[r2SCAN meta-GGA] hexagonal TaLiO2 [P6_3/mmc]: hole effective mass (harmonic mean over directions) = 0.666 m_e
[DFT-LDA] TaNbMoP3 [P3m1], Hf substituting for Ta, 1 in 4: density of states within about 0.4 eV of the Fermi energy = 0.359 states/eV per atom